Calculations on a magnesium–nitrogen defect pair (Mg_{Ga}–N_{O}) in monoclinic gallia (charge 0, on the O site with 3 Ga at 1.84 to 1.94 Å and the Ga site with 6 O at 1.94 to 2.07 Å, atom: Ga with 3 O at 1.84 to 1.88 Å and 1 N at 1.93 Å, 1.9 Å from the defect) with r2SCAN ΔSCF (remark: such values missed their lab check, which had only other elements) yield a Ga 2p BE shift referenced to the same crystallographic site in the pristine host of -0.01 eV, a Ga 2p binding energy minus its site-averaged value in the defect-free lattice of 0.03 eV, a Ga 2p BE shift due to initial-state effects, relative to the same lattice site in the pristine bulk of 0.13 eV and a screening contribution to the Ga 2p binding-energy shift with respect to the corresponding site in the pristine crystal of -0.14 eV.

Calculations on the exchange reaction RuHCl₃(g) + BH₃(g) → RuH₂Cl₂(g) + BH₂Cl(g) with ωB97M-V//ωB97X-D3(BJ) (remark: not checked against measurements; a ground state's spin is unsure; one step's saddle wasn't found in DFT) yield a TS enthalpy at 298 K vs. separated reactants (triplet path, step 2 of 2) of -91.1 kJ mol⁻¹.

With r2SCAN+rVV10, we obtain for erbium-doped ZrO₂ in the polar Pca2_1 phase, Er on 6.25% of cation sites with compensating V_O on 1.56% of O sites ((001) film with ε_xx = ε_yy = +2% in the film plane, one Zr₃₀Er₂O₆₃ SQS supercell, all polar units switched together via the tetragonal phase) (remark: not checked against measurements; the tetragonal structure is no minimum here, so the path may pass by others) a ΔE_sw (switching barrier) of 32.7 meV per formula unit, an energy difference between the reversed and initial states at fixed dopant positions of 11.0 meV per formula unit and a P_sp (half the switching charge along c) of 41.3 μC cm⁻².

With rev-vdW-DF2 on r2SCAN+rVV10 geometries, we obtain for the reaction Ge-O + NH3 → Ge-NH2 + H-O of one molecule with one Ge-O bond in a-GeO₂ (mean value for 3 representative bonds) (remark: the same calculation in r2SCAN+rVV10 missed its lab check on reaction energies; a learned potential made the glass; at some sites the attacked bond doesn't fully break; at some sites it includes a lasting rearrangement of the glass) an E(product) − E(empty glass) − E(free molecule) of 0.10 eV.

Calculations on gaseous YCl3(thf)⁻ (doublet, anion of: trichloro(tetrahydrofuran)yttrium) with ωB97X-D3(BJ) yield a ∠(Cl–Y–O)_max of 173 °.

With HSE, we obtain for In on Al's site near the interface of Al2O3 on As-terminated In0.5Ga0.5As(001) (0.4 Å into the amorphous Al2O3 from interface 1, the upper As-terminated (001) face of In0.5Ga0.5As against Al2O3, at a site bonded to 4 O) (remark: one site in one model; the glass itself may hold the carrier; includes a wider rearrangement of the stack; not converged with the cell's size; this method missed its lab check) a defect transition level (0/-2) above E_V of In₀.₅Ga₀.₅As of 0.41 eV, an energy from the 0/-2 defect transition level up to the In₀.₅Ga₀.₅As CBM of 0.11 eV, a defect level (0/-2) above E_V of a-Al₂O₃ of 4.46 eV and an E_C − E_t (0/-2, a-Al₂O₃) of 0.97 eV.

With r2SCAN+rVV10, we obtain for the reaction O-H* + SiH3(NsBu2) → O-SiH2(NsBu2)* + H2 (first ligand exchange; NsBu2 = di-sec-butylamido) on α-cristobalite SiO₂(101) slab with 4.9 single Si–OH groups per square nanometer of surface (calculated in a cell of 1.63 square nanometers) a top of the slab's occupied states referenced to vacuum after the step once any gaseous product has left of -5.83 eV, a lowest unoccupied orbital energy of the slab on the vacuum scale after the step, once any gaseous product has left of -1.04 eV and a shift in the cell's dipole toward the vacuum after the step and purge of any gaseous product, referenced to the pre-step surface of 0.50 e Å.

With r2SCAN+rVV10, we obtain for the band of the bend of GeH bonded to three Ge (8 modes per cell) at the reacting site after the step Ge-H* + Hf(NEtMe)4 → Ge-Hf(NEtMe)3* + HNEtMe on Ge(100)-(2×1), with one H on each dimer atom (1.3 nm² cell) (remark: not checked against measurements; the product may have lower forms) an infrared band strength per cell for out-of-plane polarisation of 1.6 km/mol.

Calculations on Ni(CH₂CHCH₂)₂* → Ni(CH₂CHCH₂)(CH₂CHCH)* + H* on Cl-precovered, Si-terminated NiSi₂(111) (7.8 Cl/nm²) (1.15 nm² of surface per periodic cell) with r2SCAN+rVV10//rev-vdW-DF2 (remark: the same calculation in rev-vdW-DF2 missed its lab check on clean surfaces' barriers; the surface itself rearranges; the layer rearranges into a higher form than its reference, and a lower one may exist) yield an E_TS relative to the gas-phase reactant of 1.61 eV.

With HSE06 on r2SCAN geometries, we obtain for an O atom (bonded to 3 In; 3.16 Å from the defect) at an O vacancy (charge +2; the missing O was bonded to 3 In; nearest metals In at 2.3 Å, In at 2.5 Å, In at 3.0 Å, In at 3.6 Å and In at 3.7 Å) in amorphous oxide of In and Zn in the atomic ratio 5:1 (remark: such values missed their lab check; a learned potential made the glass; includes a lasting rearrangement of the glass) a ¹⁷O quadrupole coupling constant (C_Q) of 5.48 MHz.

With r2SCAN+rVV10, we obtain for a W atom (in Cl4W; bonded to 4 Cl, and to N of the surface) of the adsorbed product of the step WCl5 → WCl4* + Cl* on clean TiN(100) slab (adsorption density 0.86 nm⁻²) (remark: may be in another magnetic state; the product may have lower forms) a shortest W–Cl bond length of 2.39 angstrom, a d_max(W–Cl) of 2.42 angstrom, a bond length between adsorbate W and surface N of 1.98 angstrom and a height relative to the topmost heavy atom of the surface before adsorption of 2.0 angstrom.

Calculations on a nitrogen–nitrogen defect pair (N_{O}–N_{O}) in C-type yttrium(III) oxide (charge +3, spin 1/2, about C1 symmetry, nucleus: O with 4 Y at 2.27 to 2.33 Å, 2.96 Å from the atom with the most spin) with PBEsol on HSE06 geometries yield a Fermi contact hyperfine coupling a_iso of ¹⁷O of -1.64 MHz, an axial component of the ¹⁷O hyperfine tensor, (A∥ − A_iso)/2 of -1.30 MHz, a C_Q(¹⁷O) of 1.16 MHz and a Voronoi spin population of the atom of 0.008 electrons.

Calculations on V_Si near the SiO₂/4H-SiC(1-100) interface (site coordinated to 4 C in the 4H-SiC layer, at a distance of 5.5 Å from interface 1) with HSE (remark: one site in one model; this method missed its lab check) yield an E_vert(-2 → -3) − E_V in 4H-SiC of 3.27 eV, a Franck-Condon shift in the final state of the -2 → -3 charge transition of 0.35 eV, an E_vert(-3 → -2) − E_V in 4H-SiC of 2.55 eV, a Franck-Condon shift in the final state of the -3 → -2 charge transition of 0.37 eV and a ΔQ between the relaxed geometries of charge states -2 and -3 of 0.9 amu^½ Å.

Calculations on an In atom (neighbours O at 2.03, 2.04, 2.17, 2.22, 2.33 and 2.48 Å; nearest metal In at 3.07 Å; 4.85 Å from the defect) at an O vacancy holding one H (charge 0; as H on metal; the missing O was bonded to 2 In, 1 Ga and 1 Zn; nearest metals Zn at 1.9 Å, Ga at 2.0 Å, In at 2.5 Å, In at 3.0 Å and In at 3.6 Å) in amorphous InGaZnO_x (In/Ga/Zn molar ratio 3/2/1) with HSE06 on r2SCAN geometries (remark: a learned potential made the glass; it may ionize in a larger cell; this form is never the stable one in HSE06) yield a s-projected atomic spin population (PAW sphere) of 0.007 electrons, a p-projected spin density integrated over the atomic PAW sphere of 0.001 electrons and a d component of the site-projected spin magnetisation (PAW sphere) of 0.000 electrons.

With RPBE//rev-vdW-DF2, we obtain for SiHCl₃* → SiCl₃* + H* on Br-precovered, Si-terminated NbSi₂(10-12) (6.5 Br/nm²) (1.53 nm² of surface per periodic cell) (remark: the barrier may be too high, as the path starts above the reactants' lowest state; the surface itself rearranges; the layer rearranges into a higher form than its reference, and a lower one may exist; the clean surface's value is doubtful) a transition-state energy relative to that on the clean surface, both referenced to the gas phase of 1.95 eV.

With r2SCAN+rVV10, we obtain for the etch step Br2(g) → Br and Br, at the surface (Br2 breaking its Br-Br bond) on bare hexagonal La2O3(0001) (1.20 nm² cell) (remark: not checked against measurements; a lower path may exist; no saddle was found) an activation energy E_a with respect to the adsorbed reactant state of 0.11 eV.

With rev-vdW-DF2, we obtain for the saddle point for O migration into the Si/Ti-terminated (0001) surface of Ti₅Si₃ (10.4 O nm⁻² adsorbed layer with 5 atoms per cell, most weakly bound atom, between its lowest-energy site at depth 0 to 2.15 Å and that at depth 2.15 to 4.3 Å, other atoms of the layer left on the surface) an O z-coordinate relative to the top atoms of the clean slab (positive towards vacuum) of -2.63 angstrom, a closest oxygen–titanium contact distance of 1.88 angstrom, a d(O–O) to the nearest other atom of the adlayer of 3.84 angstrom and a q_Bader(O) of -1.27 e.

With HSE, we obtain for a selenium–vacancy defect pair (Se_{As}–V_{As}) in gallium(III) arsenide (GaAs) (μ_tot(q = +1) = 1 μB, μ_tot(q = 0) = 0 μB) (remark: one charge is never the lowest (negative U); other motions may carry the capture; one vibration describes it poorly; from an extrapolated curve; such barriers missed their lab check, and real ones can be far lower) an E_b (Marcus), electron capture, q = +1 of 0.19 eV.

Calculations on the reaction N-H* + Mn(EtCp)2 → N-Mn(EtCp)* + EtCpH (first ligand exchange) on β-Si3N4(0001) with 6.0 NH2 and 6.0 NH per nm² (1.50 nm² cell) with HSE06-D3(BJ)//r2SCAN+rVV10 (remark: not checked against measurements) yield an energy of desorption of the gaseous product of 0.29 eV.

Calculations on [B(C₂H₄NO₂)(C₂H₅NO₂)(OH)₂] dissolved in water (tetrahedral, singlet, ligand bound by 1 amine N and 1 carboxyl O, protonated at amine N; ligand, in any protonation state: glycinate) with B3LYP-D4/C-PCM with no outer waters yield a harmonic frequency of the highest-energy normal mode of 3825 cm-1.

Calculations on S-decorated O vacancy near the interface of amorphous HfO₂ on amorphous InGaZnO₄ (d_int = 0.0 Å (in a-HfO₂, from interface #1)) with HSE (remark: one site in one model; one charge is only metastable; the glass itself may hold the carrier; the passivant doesn't stay bonded at the defect; the defect moves or rebonds away from this site; includes a wider rearrangement of the stack; this method missed its lab check) yield a defect level (+6/+5) above E_V of a-InGaZnO₄ of 3.05 eV.

Calculations on the reaction Al(iPr-amd)I* → AlI* + iPr-amd* on Al-terminated Ni2Al3(10-11) (iPr-amd: N,N'-diisopropylacetamidinate) with RPBE//rev-vdW-DF2 (remark: this method puts whole depositions too far uphill) yield a surface reaction energy ΔE, each adsorbate in its own cell of -0.98 eV.

With ωB97M-V/SMD//B3LYP-D4, we obtain for the aqueous cleavage of the Si-O bond of Si(CF3)(OH)2-OSiH3 (a cluster model of a low-k film or a silane's monolayer) by water (helped by H3PO4) (3 further explicit waters, etchant at 1 mol/L, associative path) (remark: this method missed its lab check) an electronic energy ΔE of the prereaction complex referenced to the free reactants of -54.6 kJ mol⁻¹, a ΔE‡_el (separated reactants → TS1, Si-O bond formation) of -38.4 kJ mol⁻¹, a relative electronic energy of the first intermediate (adduct, separated reactants = 0) of -40.2 kJ mol⁻¹, an electronic energy of the transition state involving 2 hydrogen transfers (TS2) referenced to the infinitely separated reactants of -4.5 kJ mol⁻¹, an E_el(INT2, adduct) − E_el(separated reactants) of -31.5 kJ mol⁻¹ and an electronic energy of the third saddle point (H transfer) relative to the separated-reactant limit of -23.9 kJ mol⁻¹.

With PBE0-D3(BJ)/SMD//B3LYP-D4, we obtain for the aqueous oxidation of the Si-Si bond of SiH₂(OH)-SiH₃ (a silicon cluster model) by H₂O₂ with F⁻ (nonconcerted oxidation, 3 additional explicit H₂O, 1 M preformed etchant complex) (remark: this method missed its lab check; the vibrations don't confirm a saddle) an activation free energy ΔG‡ from the isolated reactants to TS1 at 25 °C (H transfer with formation of the Si-O bond) of 53.0 kJ mol⁻¹.

Calculations on an O atom (of a hydroxyl; neighbours Zn at 2.02 Å (which has 4 O), In at 2.11 Å (6 O); H at 0.973 Å; 0.97 Å from the defect) at interstitial H (charge -1; as a hydroxyl; nearest metals Zn at 2.6 Å, Ga at 2.7 Å, In at 2.7 Å, In at 2.7 Å and Zn at 3.1 Å) in amorphous InGaZnO_x (In/Ga/Zn molar ratio 2/1/1) with LAK on r2SCAN geometries (remark: such values missed their lab check; a learned potential made the glass; it may ionize in a larger cell; metals trap two of the electrons, and in HSE06 such forms are almost never as stable as charge +1; the sign means little, as η is near 1) yield a ¹⁷O quadrupole coupling constant (C_Q) of -6.41 MHz and an EFG tensor asymmetry of 0.92.

Calculations on a hafnium–hydrogen defect pair (Hf_{Al}–Hᵢ) in aluminium nitride (AlN) (q = +1, S = 1/2, approximate Cs symmetry) with HSE (remark: this charge is never the stable one) yield a total spin-up minus spin-down population of the Al atoms of 0.06 electrons, a total spin-up minus spin-down population of the H atoms of 0.50 electrons, a total spin-up minus spin-down population of the Hf atoms of 0.02 electrons and a total spin-up minus spin-down population of the N atoms of 0.42 electrons.

Calculations on a surface Ni atom (bonded to 4 Si, and to C and Zn of the adsorbate; 0.3 Å above the adsorbate-free surface's top heavy atom) beside intact adsorbed ZnEt2 on clean (010)-oriented NiSi surface (Pnma convention, b shorter than a and c) (adsorption density 0.44 nm⁻²) with PBEsol ΔSCF on r2SCAN+rVV10 geometries (remark: its lab check passed, but had no case like this; the thin slab distorts; the surface is metastable, as it has a lower form; its calibration, in a metal, may not carry over; at best metastable, as a reacted form is lower) yield a binding energy of the Ni 2p3/2 photoemission line (zero at the Fermi level, calibrated using one measured line) of 853.06 eV.

With r2SCAN+rVV10, we obtain for ZrCl4 adsorbed on GaN(10-10), with one OH on each top Ga and one H on each top N (coverage 1.01 per nm², intact) an adsorption-induced deformation energy of the surface of 0.71 eV, an E(adsorbate in adsorbed geometry) − E(relaxed free adsorbate) of 1.17 eV, an adsorbate-surface interaction energy E_int at the adsorbed geometry of -4.38 eV, a nonlocal dispersion contribution to the adsorption energy of -0.52 eV, a zero-point vibrational energy difference upon adsorption of 0.02 eV and a maximum harmonic frequency of the adsorbate of 377 cm-1.

With r2SCAN with semicore states, we obtain for an O atom (bonded to 3 Ga at 1.81 to 1.88 Å) in amorphous In-Ga oxide (In:Ga = 1:5) (defect-free, quenched sample 8) (remark: such values missed their lab check; a learned potential made the glass) a ¹⁷O quadrupole coupling constant (C_Q) of 5.95 MHz.

Calculations on an ordered monolayer of the thiol C6H5F9S (R-SH → RS* + ½ H2, R = 1H,1H,2H,2H-perfluorohexyl) on clean Ir(111) (packing density 3.14 molecules/nm², 2 per supercell) with rev-vdW-DF2 (remark: not checked against measurements; a thicker slab probably binds a little more strongly) yield a grafting energy per molecule from the vapour onto the ungrafted surface (favourable when negative) of -2.17 eV and an areal reaction energy ΔE/A (uncoated surface and gas as reference, ΔE < 0 favorable) of -6.8 eV/nm².

Calculations on the reaction CH3CH2OH* → CH2CH2OH* + H* on Ru(0001) precovered with 2.0 CH2CHCHCH2 per nm² (1.02 nm² cell) with RPBE//rev-vdW-DF2 (remark: any barrier to entering the layer is left out) yield an E_TS relative to the gas-phase reactant of 1.32 eV.

With r²SCAN, we obtain for copper substituted on an Si site at the coincidence interface of tetragonal MoSi₂(110) with Si-terminated 3C-polytype SiC(111) (interfacial solute density of one atom per 0.71 nm², 4:9 surface cells in coincidence at 0.1°, SiC side strained by -2% and -2.3%) (remark: not checked against measurements; an idealized interface, with no sites tried inside the SiC; includes a transfer of charge that parted faces wouldn't have) a FS segregation energy on the SiC side of the fracture with respect to substitutional solute in bulk MoSi₂ (negative favors segregation) of 0.16 eV.